DFT results

ordered ZrTe0.5Se0.5S (space group P2/m) (periodic 2/2 multilayer) was studied in r2SCAN+D3(BJ), where its mean bond length at the Se site for 3-fold coordination equals 2.696 angstrom and its mean bond length at the Te site for 3-fold coordination equals 2.885 angstrom.
InAuGeSe2S2 (space group C2) (periodic 3/3 multilayer) was studied in PBEsol, where its mean bond length at the Se site for 3-fold coordination equals 2.528 angstrom and its mean bond length at the S site for 3-fold coordination equals 2.411 angstrom.